Calculated properties

Compound  Symmetry  Method  Electron work function [eV]
Zr₃Al(0001) surface  P6₃/mmc, #194  r2SCAN meta-GGA  4.03